Calculated properties

monoclinic Zr2Au4Zn3 (C2/m) by vdW-DF3-opt1 → density of states within about 0.2 eV of the Fermi level 0.454 states/eV per atom